First-principles data

Compound, Symmetry, System, Method, Remark, Result
WTi4C5, "R-3m, rhombohedral", -, DFT (r2SCAN), -, density of states within about 0.4 eV of the Fermi level 0.227 states/eV per atom
ordered Cd0.5Hg0.5S0.5Te0.5, "P3m1, trigonal", -, PBE+D3(BJ), -, theoretical band gap 0.00 eV
silicon-III, -, "substitutional arsenic atom (As_{Si}), 1 in 32", DFT (r2SCAN), -, substitution energy 0.30 eV
(11-20) BeHg2Zn2Te5 surface, "R3m, rhombohedral", 6.6 Å film, DFT (PBE), -, electron affinity 3.95 eV
GeSiO4, P-421m, -, DFT (PBE), -, theoretical widest gap near the Fermi level 3.261 eV; theoretical gap between filled and empty levels 3.261 eV
YSc2In2N5, C2/m, "neutral Sc-on-In antisite, 30-atom cell", hybrid DFT (HSE06), -, theoretical widest gap near the Fermi level 2.478 eV; theoretical gap between filled and empty levels 2.478 eV
Co2PdPt3Ni2, "Amm2, orthorhombic", -, DFT (PBEsol), -, density of states within about 0.4 eV of the Fermi level 1.314 states/eV per atom; spin polarisation near the Fermi level -51.21 %; largest spin moment on one atom 1.881 μB; energy of mixing from CoPt2Ni and CoPd2Ni in the Cmmm structure -4.684 meV/atom
NbC (niobium carbide), "P63/mmc, hexagonal", "(0001) face, 11.1 Å film", DFT (PBE), -, mean distance to the nearest neighbour 2.129 Å; distance between the film's outermost nuclei 9.007 Å; shortest distance between two atoms 2.105 Å
(100) ordered Ge0.2Si0.8 surface, "C2/m, monoclinic", "5.6 Å film, hydrogen-capped", DFT-LDA, doubtful: it includes the strain energy of another functional's geometry, surface energy relative to the bulk and H2 molecules 0.018 J/m²
ordered W0.5Mo0.5N, "Pmm2, orthorhombic", "substitutional sulfur on the nitrogen site (S_{N}) (next to 4 Mo and 2 W), 6.25% S", DFT (PBE), -, density of states within about 0.4 eV of the Fermi level 0.552 states/eV per atom
InAl2P2As, "P3m1, trigonal", -, MACE-MPA-0 (machine-learned potential), -, formation energy -0.44 eV/atom
ordered Ta0.5Nb0.5Co2, "F-43m, cubic", "substitutional zinc on the cobalt site (Zn_{Co}), 1 in 16", DFT (PBE), -, density of states within about 0.4 eV of the Fermi level 1.466 states/eV per atom; net spin moment of the cell 0.010 μB; largest spin moment on one atom 0.003 μB; spin polarisation near the Fermi level -0.75 %
pyrite-type PtSb2, Pa-3, -, DFT (PBE), -, density of states within about 0.4 eV of the Fermi level 0.158 states/eV per atom
Zr2TiSnS8, "C2/m, monoclinic", "neutral antisite tin on the sulfur sublattice (Sn_{S}) (next to 1 Sn and 2 Zr), 24-atom cell", DFT (PBE), "doubtful: the moment doesn't fit the electron count, so bands are partly filled on this k-mesh", net spin moment of the cell 0.755 μB; largest spin moment on one atom 0.322 μB
ordered ZrSeTe0.5S0.5, -, isolated sheet, DFT (PBEsol), doubtful: the cell and its end members may not have kept one structure, energy of mixing from ZrSeTe and ZrSeS as such sheets 4.787 meV/atom
VTaC2, R-3m, -, DFT (PBE), -, volume 10.2 Å³/atom
(010) orthorhombic iron tetraboride surface, -, 5.3 Å film, r²SCAN+rVV10, doubtful, density of states within about 0.2 eV of the Fermi level 0.437 states/eV per atom
(100) tetragonal tungsten trioxide surface, "P4/ncc, tetragonal", 13.2 Å film, DFT-LDA, -, ionization potential 8.68 eV
B2NAs, "C2/m, monoclinic", "substitutional oxygen on the nitrogen site (O_{N}), under +3% of biaxial strain in the (010) plane (on the ordered crystal's own axes), 12.5% O", GFN1-xTB (tight binding), -, density of states within about 0.4 eV of the Fermi level 0.139 states/eV per atom
VS2 (vanadium disulfide), "P-3m1, trigonal", -, r²SCAN+rVV10, -, density of states within about 0.2 eV of the Fermi level 0.734 states/eV per atom; mean Fermi velocity 3.077 10⁵ m/s
WRuO4, "Cmmm, orthorhombic", -, DFT (PBEsol), -, lattice constant a 6.764 Å; lattice constant b 6.843 Å; lattice constant c 2.782 Å; density 8.999 g/cm³; mean distance to the nearest neighbour 1.958 Å; shortest distance between two atoms 1.927 Å
GaBSb2, R3m, "(11-20) surface, 8.0 Å film", DFT (PBEsol), -, surface energy 0.52 J/m2
AuAg3, "P-6m2, hexagonal", -, DFT-LDA, -, density of states within about 0.4 eV of the Fermi level 0.273 states/eV per atom
HfPt3Se8, "P2/m, monoclinic", -, DFT (PBE), -, density of states within about 0.4 eV of the Fermi level 0.207 states/eV per atom